DFT results

ωB97X-D3(BJ) gives the metathesis reaction IrCl(CO)3 + SiH2Cl2 → IrH(CO)3 + SiHCl3 in the gas phase a transition-state entropy at 298 K and 1 bar (relative to the separated reactants, singlet path, step 1 of 2) of -173.5 J/(mol K) and a zero-point contribution to the transition-state enthalpy (relative to the separated reactants, singlet path, step 1 of 2) of 1.6 kJ/mol. ωB97X-D3(BJ) gives the gas-phase silylation PtCl2(CO)2 + SiHCl3 → Pt(SiCl3)Cl(CO)2 + HCl a transition-state entropy at 298 K and 1 bar (relative to the separated reactants, singlet path, step 2 of 2) of -162.7 J/(mol K) and a zero-point contribution to the transition-state enthalpy (relative to the separated reactants, singlet path, step 2 of 2) of -7.3 kJ/mol. ωB97X-D3(BJ) gives the gas-phase insertion MoHCp(CO)3 + SiH2 → Mo(SiH3)Cp(CO)3 a transition-state entropy at 298 K and 1 bar (relative to the separated reactants, singlet path, step 2 of 2) of -162.0 J/(mol K) and a zero-point contribution to the transition-state enthalpy (relative to the separated reactants, singlet path, step 2 of 2) of 9.4 kJ/mol. ωB97X-D3(BJ) gives the gas-phase protolysis MoCp2Cl2 + HI → MoCpCl2I + CpH a transition-state entropy at 298 K and 1 bar (relative to the separated reactants, singlet path, step 2 of 2) of -163.5 J/(mol K) and a zero-point contribution to the transition-state enthalpy (relative to the separated reactants, singlet path, step 2 of 2) of 15.6 kJ/mol.